{"formula": "Pd2PtCo3O6", "sg": "C2/m", "case": "(100) surface, 12.7 Å film", "xc": "LDA", "surface energy [J/m²]": 2.47}
{"formula": "Sn3Si2GeO12", "sg": "P2", "xc": "r²SCAN", "volume [Å³ per atom]": 14.0}
{"formula": "monoclinic Bi₄GeSnTe₈", "sg": "Cm, No. 8", "case": "two-dimensional (2D) nanosheet, 2L", "xc": "LDA", "remark": "doubtful", "work function [eV]": 5.34}
{"formula": "Pb2SeTe", "sg": "P1", "case": "neutral Te-on-Pb antisite (site 5 of 6), 24-atom cell", "xc": "GGA-PBEsol", "theoretical gap between filled and empty levels [eV]": 0.000}